We ran r²SCAN ΔSCF on Al substituting for Y adjacent to Hf substituting for Y (AlY–HfY) in cubic Y2O3 (charge -1, on the Y site with 6 O at 2.25 to 2.33 Å and the Y site with 6 O at 2.28 Å, atom: Hf with 6 O at 1.97 to 2.21 Å, part of the defect) (remark: such values missed their lab check, which had only other elements; the frozen core may make Hf's shifts 10 to 20% too large) and found that its Hf 4f core-level binding energy shift relative to substitutional Hf on the Y site in charge state +1 is -1.08 eV, its initial-state contribution to the Hf 4f core-level shift relative to substitutional Hf on the Y site in charge state +1 is -1.01 eV and its core-hole screening contribution to the Hf 4f binding-energy shift with respect to substitutional Hf_Y with charge +1 is -0.07 eV.
We ran PBEsol ΔSCF on HSE06 geometries on a Hf atom (bonded to 1 H at 1.91 Å and 6 O at 2.04 to 2.19 Å; bonded to the added H; 3.3 Å into the amorphous HfO2 from the interface) at interstitial H (charge -1; 3.5 Å into the amorphous HfO2 from the interface) in a stack of a-HfO2/a-Al2O3 stack (remark: atoms' shifts narrowly missed their lab check; one small model of the interface; includes a wider rearrangement of the stack; the frozen core made Hf's shifts 21% too large in test molecules) and found that its Hf 4f core-level shift (CLS) referenced to the same atom in the defect-free cell is -0.49 eV, its ΔE_B^initial(Hf 4f) vs. the same atom without the defect is -0.41 eV and its ΔE_B^final(Hf 4f), screening term only, vs. the same atom without the defect is -0.08 eV.
When a Hf atom (bonded to 5 O at 2.03 to 2.12 Å and 2 Pt at 2.95 to 3.15 Å; 4.2 Å from the defect's centre; 2.7 Å into the amorphous HfO2 from the electrode's outer plane) at H on O's site (1.9 Å into the amorphous HfO2 from the electrode's outer plane) in a stack of amorphous HfO2 MIM capacitor with Pt(111) electrodes is calculated with r²SCAN ΔSCF (remark: atoms' shifts narrowly missed their lab check; one small model of the interface; the stack has a lower, rebuilt form; includes a wider rearrangement of the stack; atoms move off their sites; the frozen core made Hf's shifts 21% too large in test molecules), the Hf 4f core-level shift (CLS) referenced to the same atom in the defect-free cell is 0.26 eV.
When a Hf atom (bonded to 6 O at 1.98 to 2.26 Å; 2.6 Å from the defect's centre; 3.0 Å into the amorphous HfO2 from the interface) at interstitial H (charge +1; 0.7 Å into the amorphous HfO2 from the interface) in a stack of a-HfO2/a-In3GaZn2O8 stack is calculated with PBEsol ΔSCF on HSE06 geometries (remark: atoms' shifts narrowly missed their lab check; one small model of the interface; the frozen core made Hf's shifts 21% too large in test molecules), the ΔE_B(Hf 4f) referenced to the average line position inside the a-HfO2 layer without the defect is 0.43 eV, the Hf 4f core-level shift in the initial-state approximation, relative to the average for atoms inside the amorphous HfO2 in the absence of the defect is 0.37 eV and the final-state contribution to the Hf 4f core-level shift relative to the mean line inside defect-free amorphous HfO2 is 0.06 eV.
We ran PBEsol ΔSCF on r²SCAN geometries on Hf substituting for Al adjacent to H at an interstitial site (Hf_Al–H_i) in α-Al2O3 (charge -2, atom: Hf with 1 H at 1.83 Å, 6 O at 2.05 to 2.26 Å and 1 Al at 2.56 Å, part of the defect) (remark: such values missed their lab check, which had only other elements; the frozen core may make Hf's shifts 10 to 20% too large) and found that its Hf 4f core-level binding energy shift relative to substitutional Hf on the Al site in charge state +1 is -3.93 eV.
When N substituting for O adjacent to Cu at an interstitial site (N_O–Cu_i) in m-HfO2 (charge +2, on the O site with 3 Hf at 2.04 to 2.14 Å, atom: Hf with 6 O at 2.04 to 2.22 Å, 1 N at 2.16 Å and 1 Cu at 2.56 Å, 2.2 Å from the defect) is calculated with r²SCAN ΔSCF (remark: such values missed their lab check, which had only other elements; the frozen core may make Hf's shifts 10 to 20% too large), the Hf 4f core-electron binding energy shift (ΔCEBE) relative to the pristine lattice is 0.12 eV, the Hf 4f BE shift due to initial-state effects, relative to the perfect lattice is 0.23 eV and the ΔE_B(Hf 4f) due to final-state effects (vs. the pristine host) is -0.11 eV.
We ran PBEsol ΔSCF on r²SCAN geometries on La substituting for Hf adjacent to N substituting for O (LaHf–NO) in ordered Hf0.5Zr0.5O2 (Pc, #7) (polar orthorhombic phase, Hf and Zr in alternate (001) planes, charge 0, on the O site with 2 Hf at 2.12 to 2.24 Å and 2 Zr at 2.15 to 2.26 Å, atom: Hf with 6 O at 2.00 to 2.24 Å and 1 N at 2.14 Å, 2.1 Å from the defect) (remark: such values missed their lab check, which had only other elements; the frozen core may make Hf's shifts 10 to 20% too large) and found that its Hf 4f core-electron binding energy shift (ΔCEBE) relative to the pristine lattice is -0.28 eV.
We ran HSE06 ΔSCF on a Hf atom (bonded to 6 O at 2.00 to 2.19 Å; 2.4 Å from the defect's centre; 3.4 Å into the orthorhombic Hf0.5Zr0.5O2 from the interface) at an O vacancy (charge +2; 4.5 Å into the orthorhombic Hf0.5Zr0.5O2 from the interface) in a stack of orthorhombic Hf0.5Zr0.5O2(100) film on an amorphous SiO2 substrate (remark: atoms' shifts narrowly missed their lab check; one small model of the interface; the alloy is an ordered stand-in; the frozen core made Hf's shifts 21% too large in test molecules) and found that its Hf 4f core-level shift (CLS) referenced to the same atom in the defect-free cell is 0.02 eV.